According to HSEsol, Cd₂MgSTe₂ (space group No. 156) has a calculated smallest direct gap of 1.202 eV and a hole mass (harmonic mean over directions) of 0.307 m_e.
At the vdW-DF3-opt2 level, Hg₂SnCs₂Te₄ (space group No. 12) shows a calculated smallest direct gap of 0.712 eV.
At the HSE06 level, NaO (space group No. 194) shows a calculated smallest direct gap of 3.916 eV.
At the HSE06 level, tetragonal zircon VBiO₄ (space group No. 141) shows a calculated smallest direct gap of 3.876 eV.
At the HISS+SOC level, Hf2Sn2PtSe10 (space group Cm) shows a calculated smallest direct gap of 1.765 eV.
According to HISS, the (110) surface plane of Zr₂Lu₂O₇ (space group No. 12) (16.3-Å-thick slab) has a calculated smallest direct gap of 5.752 eV.
At the PBEsol level, the (110) surface plane of BeGeSb₂ (space group No. 122) (10.3-Å-thick slab) (remark: doubtful: the gap is so narrow that the bands may be crossed or inverted) shows a calculated smallest direct gap of 0.332 eV.
According to HISS, the (112̄0) surface plane of Zn₂Cd₂S₃Se (space group No. 160) (8.0-Å-thick slab) has a calculated smallest direct gap of 3.223 eV.